[r2SCAN + T-matrix] β-Ga2O3 [C2/m], interstitial Si, charge +4 (remark: not checked against measurements; the defect's scattering is probably a little low; a charged defect's resonance can depend on the cell's size; rough, as a distortion around the defect is nearly unstable): lowest resonance frequency in phonon scattering from the phase shifts, including broad resonances = 1.1 THz